| crystal | system | method | remark | result |
|---|---|---|---|---|
| Cl interstitial in 3:2:1 (In:Ga:Zn) amorphous In-Ga-Zn oxide | at a site where it rests at charge -1 as a chloride ion, with Cl bonded to Zn at 2.29 Å, Ga at 2.57 Å, Fermi level at the conduction band minimum, against ½Cl2 | DD-PBE0 | a learned potential made the glass; not checked against measurements; one site in one model | defect formation energy E^f[X^q] for q = -1 -0.18 eV |
| CH3CH(CH3)CH3* formation via Ru(CH3CH(CH2)CH3)Cl3* + H* → RuCl3* + CH3CH(CH3)CH3* on the RuAl(100) surface terminated by aluminum | - | optB88-vdW//rev-vdW-DF2 | the same calculation in rev-vdW-DF2 missed its lab check; a lower minimum lies just before the saddle | reaction barrier referenced to the separately adsorbed reactants 0.41 eV |